DFT results

B2 RuSi | PBE+SOC | density of states within about 0.2 eV of the Fermi level 0.117 states/eV per atom
ScGaAl2P4 (space group P4/mmm) | r²SCAN | density of states within about 0.2 eV of the Fermi level 0.249 states/eV per atom
MgZn3B (space group P6/mmm), at 6 GPa | PBE | density of states within about 0.2 eV of the Fermi level 0.310 states/eV per atom
SnCuAgSe3 (space group Cm), uniaxial [100] strain of -0.75% | LDA | density of states within about 0.2 eV of the Fermi level 0.098 states/eV per atom
fcc Sn, uniaxial [111] strain of +2.4% | LDA | density of states within about 0.2 eV of the Fermi level 0.508 states/eV per atom | mean Fermi velocity 15.57 10⁵ m/s
CuO (space group P63mc) | WC | density of states within about 0.2 eV of the Fermi level 1.166 states/eV per atom | mean Fermi velocity 2.199 10⁵ m/s
stannite Cu2MnSnS4 (space group I-42m), +1.5% biaxial strain in the (100) plane, other dimensions held | WC (remark: doubtful) | density of states within about 0.2 eV of the Fermi level 0.099 states/eV per atom | spin polarisation near the Fermi level 17.81 %
Zn3SbAs (space group Cmme), at 1.5 GPa | PBEsol | density of states within about 0.2 eV of the Fermi level 0.183 states/eV per atom
WSnTe4 (space group P3m1) | r²SCAN | density of states within about 0.2 eV of the Fermi level 0.442 states/eV per atom
Al2NP (space group P-4m2), lattice parameters set to Ga2NP values | PBEsol (remark: doubtful) | density of states within about 0.2 eV of the Fermi level 0.094 states/eV per atom
In4N3As (space group Amm2), biaxial ε∥ = +1%, (010) plane | PBE | density of states within about 0.2 eV of the Fermi level 0.124 states/eV per atom | energy relative to the unstrained cell 1.678 meV/atom | mean in-plane stress, positive in tension 1.495 GPa
NiZr2 (space group I4/mcm), biaxial ε∥ = +1.2%, (001) plane | LDA | density of states within about 0.2 eV of the Fermi level 1.010 states/eV per atom | energy relative to the unstrained cell 3.318 meV/atom | mean in-plane stress, positive in tension 2.412 GPa